Computed values

interstitial H near the interface of ZrO2/SiO2 on Si(001), 1.3 Å into the amorphous SiO2 from interface 1, the upper (001) face of Si against SiO2, bonded to 1 O at charge +1, bonded to 1 Si at charge -1, Fermi level at the VBM of Si, against H2 molecules | hybrid DFT (HSE06) (remark: one site in one model; its rebonding leaves an atom further out short of a bond; not checked against measurements) | E^f (q = 0) 1.21 eV
Hf replacing In near the interface of an amorphous HfO2 layer on amorphous In2O3, 3.0 Å into the amorphous In2O3 from interface 1, at a site bonded to 6 O, Fermi level at the VBM of amorphous In2O3, against hcp Hf and tetragonal In | hybrid DFT (HSE06) (remark: one site in one model; includes a wider rearrangement of the stack; not converged with the cell's size; a hybrid's energy for a metal is a doubtful reference; not checked against measurements) | E^f (q = +3) -10.69 eV
an O vacancy near the interface of amorphous La2O3 on amorphous SiO2, 1.5 Å into the amorphous La2O3 from interface 2, at a site bonded to 4 La, Fermi level at the VBM of amorphous La2O3, against O2 molecules | HISS (remark: one site in one model; a nearby site is lower; a lower state of another sort isn't counted; not converged with the cell's size; not checked against measurements) | E^f (q = +1) 2.32 eV
atomic H on Al–Co-terminated CoAl(110) in the presence of 6.6 adsorbed CO per nm², slab area 0.91 × 10⁻¹⁴ cm² per cell | RPBE//rev-vdW-DF2 (remark: the same calculation in rev-vdW-DF2 missed its lab check on clean surfaces) | formation energy E_f with respect to gaseous H2 -0.18 eV | change in adsorbate binding energy from the clean surface (positive = weakened, negative = strengthened) 0.42 eV
amorphous indium gallium zinc oxide (In:Ga:Zn = 2:2:1 in atomic ratio) with interstitial fluorine, site where it relaxes to a fluoride ion in charge state -1, F coordinated to two In atoms at 2.18 and 2.32 Å, EF at the CBM, relative to ½F2 | HISS (remark: a learned potential made the glass; not checked against measurements; one site in one model) | defect formation energy E^f[X^q] for q = -1 -3.90 eV
O_i near the a-HfO2/a-InGaZn4O7 interface, 1.6 Å into the amorphous HfO2 from interface 2, bonded to 1 O at charge +2, bonded to 1 Hf + 1 In + 2 Zn at charge -2, Fermi level at the VBM of amorphous InGaZn4O7, against O2 molecules | hybrid DFT (HSE06) (remark: one site in one model; its depth differs with its charge; not checked against measurements) | E^f (q = +2) -1.93 eV | E^f (q = +1) -0.98 eV
interstitial O near the interface of HfO2 on Ge(001), 1.1 Å into the Ge from interface 1, the upper (001) face of Ge against HfO2, bonded to 2 Ge at charge +2, bonded to 1 Ge + 1 Hf at charge -2, Fermi level at the VBM of Ge, against O2 molecules | hybrid DFT (HSE06) (remark: one site in one model; includes a wider rearrangement of the stack; not converged with the cell's size; not checked against measurements) | E^f (q = +2) -3.37 eV | E^f (q = +1) -2.60 eV | E^f (q = 0) -2.59 eV
Ir(CH2CHCH2)(CH2CHCH)(ads) on (Al,Ir)-terminated IrAl(110) with AlCl(ads) already present at 5.9 nm⁻², slab area 1.02 × 10⁻¹⁴ cm² per cell | rev-vdW-DF2 (remark: this method missed its lab check on clean surfaces; the layer rearranges into a higher form than its reference, and a lower one may exist; an adsorbed state may be short-lived) | formation energy w.r.t. Ir(s) + CH4(g) + H2(g) 7.77 eV | change in adsorbate binding energy from the clean surface (positive = weakened, negative = strengthened) 2.79 eV
cyclic adsorbate cyclo[CCHCHCHCHCH] on a Rh(100) slab | r²SCAN+rVV10//rev-vdW-DF2 (remark: the same calculation in rev-vdW-DF2 missed its lab check) | formation energy relative to CH4(g) and H2(g) 5.42 eV
Hf(NH2)F3 adsorbed on Hf/N-terminated HfN(100) | r²SCAN+rVV10//rev-vdW-DF2 (remark: the same calculation in rev-vdW-DF2 missed its lab check) | energy of formation from Hf(s), HF(g), NH3(g) and H2(g) -9.71 eV
O vacancy in the near-interface region of crystalline monoclinic ZrO2(001) on amorphous SiO2, 3.5 Å into the amorphous SiO2 from interface 2, at a site bonded to 2 Si, Fermi level at the VBM of monoclinic ZrO2, against O2 molecules | DFT (r2SCAN) (remark: one site in one model; not checked against measurements) | E^f (q = +1) 4.61 eV | E^f (q = 0) 5.16 eV
O_i near the a-HfO2/a-Al2O3 interface, 4.4 Å into amorphous HfO2 from interface 2, bonded to 1 Hf + 2 O at charge +2 and to 3 Hf at charge -2, EF at the VBM of amorphous HfO2, vs O2 molecules | hybrid DFT (HSE06) (remark: one site in one model; not converged with the cell's size; not checked against measurements) | E^f (q = -1) 2.80 eV | E^f (q = -2) 3.44 eV
Al(N(CH3)2)(Me-amd) adsorbed on Al/Cu-terminated η2-CuAl(001) (axes b < c < a), Me-amd: N,N'-dimethylacetamidinate | RPBE//rev-vdW-DF2 (remark: the same calculation in rev-vdW-DF2 missed its lab check) | energy of formation from Al(s), CH4(g), NH3(g) and H2(g) 6.05 eV
W on In's site near the interface of amorphous HfO2 on amorphous In3GaZn2O8, 0.7 Å into the amorphous In3GaZn2O8 from interface 2, at a site bonded to 6 O, Fermi level at the VBM of amorphous In3GaZn2O8, against bcc W and tetragonal In | hybrid DFT (HSE06) (remark: one site in one model; a hybrid's energy for a metal is a doubtful reference; not checked against measurements) | E^f (q = +1) -2.78 eV
interface-adjacent H interstitial in the HfO2/GaN(0001) heterostructure, 1.3 Å into a-HfO2 from interface 1, Ga-face GaN(0001)/a-HfO2, bonded to 1 O for q = +1, to 2 Hf for q = -1, EF = VBM of GaN, relative to H2 molecules | DFT (r2SCAN) (remark: one site in one model; not checked against measurements) | E^f (q = +1) -2.26 eV
Cl_i in low-density a-InGaZnO4 (ρ = 4.75 g/cm³), at a site where it is a chloride anion at net charge -1, Cl bound to Zn neighbors at 2.31 and 2.41 Å, electron chemical potential at the CBM, μ_Cl = ½μ(Cl2) | HISS (remark: a learned potential made the glass; not checked against measurements; one site in one model) | defect formation energy E^f[X^q] for q = -1 -2.50 eV